rhombohedral Li$_{3}$Ti$_{4}$O$_{8}$ (space group R-3m) by r2SCAN meta-GGA => C*$_{ab}$ 43, CIE 1976 lightness (L*) 45, a* 38, CIELAB b* 21, fraction of incident solar radiation absorbed by a flat surface 70 %, T$_{vis}$ (daylight, 10 nm thick film) 95 %
orthorhombic TiSBr (space group Pmmn) by r2SCAN+D4 => C*$_{ab}$ 5, CIE 1976 lightness (L*) 56, a* -3, CIELAB b* -4, minimum plasma frequency over polarization directions 0.16 eV, ratio of the second-largest to the largest principal plasma energy 0.38
L21 Fe$_{2}$CrAl by r2SCAN meta-GGA => C*$_{ab}$ 4, CIE 1976 lightness (L*) 79, a* 4, CIELAB b* -2, minimum plasma frequency over polarization directions 2.49 eV, ratio of the second-largest to the largest principal plasma energy 1
Ti5Ir (space group Cmmm) by r2SCAN+D4 => C*$_{ab}$ 6, CIE 1976 lightness (L*) 78, a* 2, CIELAB b* 5, minimum plasma frequency over polarization directions 2.60 eV, ratio of the second-largest to the largest principal plasma energy 0.85
cubic Co$_{2}$ZrAl (space group Fm-3m) by r2SCAN meta-GGA => C*$_{ab}$ 4, CIE 1976 lightness (L*) 73, a* 0.00, CIELAB b* -4, minimum plasma frequency over polarization directions 1.11 eV, ratio of the second-largest to the largest principal plasma energy 1
Cr2AlC MAX phase (space group P63/mmc) by r2SCAN meta-GGA => C*$_{ab}$ 2, CIE 1976 lightness (L*) 73, a* 1, CIELAB b* 2, minimum plasma frequency over polarization directions 1.47 eV, ratio of the second-largest to the largest principal plasma energy 0.91
Zr4Fe2N (space group Fd-3m) by r2SCAN meta-GGA => C*$_{ab}$ 5, CIE 1976 lightness (L*) 78.6, a* 0.00, CIELAB b* 5, minimum plasma frequency over polarization directions 0.92 eV, ratio of the second-largest to the largest principal plasma energy 0.76
orthorhombic Fe$_{5}$Al$_{6}$ (space group Immm) by r2SCAN meta-GGA => C*$_{ab}$ 6, CIE 1976 lightness (L*) 76, a* 2, CIELAB b* 6, minimum plasma frequency over polarization directions 1.49 eV, ratio of the second-largest to the largest principal plasma energy 0.73
tetragonal MnIr$_{2}$ (space group I4/mmm) by r2SCAN meta-GGA => C*$_{ab}$ 1, CIE 1976 lightness (L*) 86, a* -1, CIELAB b* 0.0, minimum plasma frequency over polarization directions 3.65 eV, ratio of the second-largest to the largest principal plasma energy 0.97
PdCrO2 (space group R-3m) by r2SCAN meta-GGA => C*$_{ab}$ 3, CIE 1976 lightness (L*) 58, a* -3, CIELAB b* -1, minimum plasma frequency over polarization directions 0.41 eV, ratio of the second-largest to the largest principal plasma energy 0.98
Co2HfGa (space group Fm-3m) by r2SCAN meta-GGA => C*$_{ab}$ 4, CIE 1976 lightness (L*) 73, a* 2, CIELAB b* -3, minimum plasma frequency over polarization directions 1.24 eV, ratio of the second-largest to the largest principal plasma energy 1
trigonal TaNb$_{2}$VTe$_{8}$ (space group P-3m1) by r2SCAN meta-GGA => C*$_{ab}$ 6, CIE 1976 lightness (L*) 66, a* 3, CIELAB b* 5, minimum plasma frequency over polarization directions 0.53 eV, ratio of the second-largest to the largest principal plasma energy 0.98